Computed values

1. zinc-blende GaP (F-43m), interstitial Cu, charge +1, no free-carrier scattering, 1e20 defects/cm³: HSE06 (partly with r2SCAN force constants) + T-matrix and Boltzmann transport (remark: the same calculation in r2SCAN missed its lab check on dopants that give free carriers; the defect's scattering is probably a little low; may not be converged in the phonon mesh) phonon thermal conductivity at 300 K including only the defect's force-constant perturbation and not its mass 71.9 W/(m·K)
2. zincblende BP, La-for-B substitution (La_B), neutral charge state, relaxed off-site La configuration: r2SCAN + T-matrix and Boltzmann transport (remark: this method missed its lab check; rough, as an atom is too loosely held to be harmonic) phononic thermal conductivity at 300 K with 1 × 10¹⁷ defects per cubic centimeter 467 W/(m·K), lattice thermal conductivity κ_L (300 K, 1e18 defects/cm³) 433 W/(m·K), lattice thermal conductivity at 300 K for a defect concentration of 1 × 10¹⁹ cm⁻³ 292 W/(m·K), k_ph (300 K, defect conc. 1e20 cm⁻³) 91.7 W/(m·K)
3. bixbyite In2O3, vanadium-for-In substitution, In site with C2 symmetry, charge state +2, free-carrier scattering neglected: PBEsol (partly with r2SCAN force constants) + T-matrix and Boltzmann transport (remark: the same calculation in r2SCAN missed its lab check on dopants that give free carriers; the defect's scattering is probably a little low) phononic thermal conductivity at 300 K with 1 × 10¹⁷ defects per cubic centimeter 12.8 W/(m·K), lattice thermal conductivity κ_L (300 K, 1e18 defects/cm³) 12.8 W/(m·K), lattice thermal conductivity at 300 K for a defect concentration of 1 × 10¹⁹ cm⁻³ 12.5 W/(m·K), k_ph (300 K, defect conc. 1e20 cm⁻³) 10.7 W/(m·K), 300 K lattice thermal conductivity at a defect density of 1E21 cm-3 6.46 W/(m·K)
4. α-Al2O3 (R-3c), Er on Al's site, neutral, 1e20 defects/cm³, averaged over directions: PBEsol (partly with r2SCAN force constants) + T-matrix and Boltzmann transport (remark: the same calculation in r2SCAN missed its lab check; may not be converged in the phonon mesh) LTC at 300 K with the defect modelled solely by its mass difference ΔM 26.3 W/(m·K), κ_L (300 K, defect IFC perturbation only) 29.7 W/(m·K)
5. Ga1 In1 O4 Zn1 (#160), B-for-In substitution (B_In), direction-averaged, ordered structural model, charge-neutral, boron displaced from the lattice site on relaxation, like an interstitial with an adjacent vacancy: HSE06 (partly with r2SCAN force constants) + T-matrix and Boltzmann transport (remark: the same calculation in r2SCAN missed its lab check; the real, disordered material conducts heat much less well) phononic thermal conductivity at 300 K with 1 × 10¹⁷ defects per cubic centimeter 25.4 W/(m·K), lattice thermal conductivity κ_L (300 K, 1e18 defects/cm³) 25.2 W/(m·K), lattice thermal conductivity at 300 K for a defect concentration of 1 × 10¹⁹ cm⁻³ 23.6 W/(m·K), k_ph (300 K, defect conc. 1e20 cm⁻³) 16.7 W/(m·K), 300 K lattice thermal conductivity at a defect density of 1E21 cm-3 7.50 W/(m·K)
6. zincblende SiC, Li-for-Si substitution (Li_Si), charge q = 0, 2S = 3: r2SCAN + T-matrix and Boltzmann transport (remark: this method missed its lab check; leaves out scattering by the defect's spin or reorientation; may not be converged in the phonon mesh; the change in the bonds probably reaches beyond the atoms calculated; rough, as it's largely extrapolated to long waves) 300 K lattice thermal conductivity at a defect density of 1E21 cm-3 91.9 W/(m·K)
7. zincblende GaAs (#216), Sb-for-Ga substitution (Sb_Ga), N_defect = 1E+20 cm-3, zero defect charge: r2SCAN + T-matrix and Boltzmann transport (remark: this method missed its lab check; rough, as its electronic state depends on the k-points) LTC at 300 K with the defect modelled solely by its mass difference ΔM 35.0 W/(m·K), κ_L (300 K, defect IFC perturbation only) 16.3 W/(m·K)
8. diamond cubic Si (Fd-3m), Fe on Si's site, charge -1, 1 unpaired electron, no free-carrier scattering: HSE06 (partly with r2SCAN force constants) + T-matrix and Boltzmann transport (remark: the same calculation in r2SCAN missed its lab check on dopants that give free carriers; leaves out scattering by the defect's spin or reorientation; rough, as its electronic state depends on the k-points) phononic thermal conductivity at 300 K with 1 × 10¹⁷ defects per cubic centimeter 170 W/(m·K), lattice thermal conductivity κ_L (300 K, 1e18 defects/cm³) 152 W/(m·K), lattice thermal conductivity at 300 K for a defect concentration of 1 × 10¹⁹ cm⁻³ 107 W/(m·K), k_ph (300 K, defect conc. 1e20 cm⁻³) 45.9 W/(m·K)
9. beta-Ga2O3 (C2/m), Sb on Ga's site, octahedral Ga site, charge +2, no free-carrier scattering, 1e20 defects/cm³, averaged over directions: r2SCAN + T-matrix and Boltzmann transport (remark: this method missed its lab check on dopants that give free carriers; the defect's scattering is probably a little low) 300 K lattice thermal conductivity with phonon MFPs boundary-limited to 20 nm 5.64 W/(m·K), 300 K lattice thermal conductivity with phonon MFPs boundary-limited to 100 nm 9.13 W/(m·K), 300 K lattice thermal conductivity with phonon MFPs boundary-limited to 1000 nm 13.9 W/(m·K)
10. cubic diamond (C), substitutional Y (Y_C), q = -1, defect density 1×10²⁰ cm⁻³, without phonon-carrier scattering: r2SCAN + T-matrix and Boltzmann transport (remark: this method missed its lab check on dopants that give free carriers) LTC at 300 K with the defect modelled solely by its mass difference ΔM 565 W/(m·K), κ_L (300 K, defect IFC perturbation only) 478 W/(m·K)
11. zincblende Ge0.5Si0.5 (#216), Cr-for-Ge substitution (Cr_Ge), ordered host lattice, charge-neutral defect, N↑ − N↓ = 2: HSE06 (partly with r2SCAN force constants) + T-matrix and Boltzmann transport (remark: the same calculation in r2SCAN missed its lab check; leaves out scattering by the defect's spin or reorientation; from a small supercell, whose images affect the defect strongly; the real, disordered material conducts heat much less well) phononic thermal conductivity at 300 K with 1 × 10¹⁷ defects per cubic centimeter 132 W/(m·K), lattice thermal conductivity κ_L (300 K, 1e18 defects/cm³) 128 W/(m·K), lattice thermal conductivity at 300 K for a defect concentration of 1 × 10¹⁹ cm⁻³ 104 W/(m·K), k_ph (300 K, defect conc. 1e20 cm⁻³) 53.4 W/(m·K), 300 K lattice thermal conductivity at a defect density of 1E21 cm-3 19.5 W/(m·K)
12. cubic BAs (F-43m), Se on As's site, charge +1, no free-carrier scattering: PBEsol (partly with r2SCAN force constants) + T-matrix and Boltzmann transport (remark: the same calculation in r2SCAN missed its lab check on dopants that give free carriers) phononic thermal conductivity at 300 K with 1 × 10¹⁷ defects per cubic centimeter 1250 W/(m·K), lattice thermal conductivity κ_L (300 K, 1e18 defects/cm³) 1250 W/(m·K), lattice thermal conductivity at 300 K for a defect concentration of 1 × 10¹⁹ cm⁻³ 1160 W/(m·K), k_ph (300 K, defect conc. 1e20 cm⁻³) 758 W/(m·K), 300 K lattice thermal conductivity at a defect density of 1E21 cm-3 270 W/(m·K)